Simulation summary

We ran HSE on In$_{2}$MgSSe$_{3}$ (No. 1) and found that its theoretical band-gap energy is 2.40 eV. We ran r²SCAN on SbNO (Cc) (+1% biaxial strain in the (001) plane) and found that its theoretical band-gap energy is 1.76 eV. We ran GGA-PBEsol on Ta$_{3}$W$_{2}$Zr (No. 123) (+1% uniaxial strain along [001]) and found that its theoretical band-gap energy is 0.00 eV. When As$_{2}$KLaLi$_{2}$ (No. 12) is calculated with HSE, the theoretical band-gap energy is 1.45 eV. When As$_{4}$O$_{2}$S$_{2}$SeTe (No. 8) is calculated with DD-r2SCANH, the theoretical band-gap energy is 1.43 eV. We ran HSE on AuCs$_{5}$O$_{2}$Te (No. 123) and found that its theoretical band-gap energy is 2.21 eV. We ran B1WC on SnCdS2 (C2) (on the lattice of SnHgS2) and found that its theoretical band-gap energy is 1.16 eV. When RbKNa2Se2 (P4mm) is calculated with HSE, the theoretical band-gap energy is 2.93 eV. We ran HSE on ordered Rb$_{0.5}$K$_{2.5}$P (No. 156) (+1.5% biaxial strain in the (0001) plane, other dimensions held) and found that its theoretical band-gap energy is 0.69 eV. When Al$_{2}$Cu$_{2}$Rh (No. 156) is calculated with HSE, the theoretical band-gap energy is 0.00 eV. We ran HSE on Al$_{2}$As$_{2}$In$_{2}$NP (No. 38) and found that its theoretical band-gap energy is 0.00 eV. When perovskite F$_{3}$KMg (No. 221) (+3.38% shear strain between [001] and [110]) is calculated with HSE, the theoretical band-gap energy is 9.45 eV. We ran N12-SX on ordered ZrTiSi$_{0.25}$Ge$_{0.75}$ (No. 107) and found that its theoretical band-gap energy is 0.00 eV. When Sr3Y4O9 (R3) is calculated with HSE, the theoretical band-gap energy is 5.23 eV. When Al$_{3}$AsBi$_{3}$In (No. 160) is calculated with HSE12, the theoretical band-gap energy is 0.00 eV. We ran HSE on ordered Sc$_{0.75}$Al$_{0.25}$N (No. 65) (-1.5% biaxial strain in the (001) plane) and found that its theoretical band-gap energy is 1.19 eV.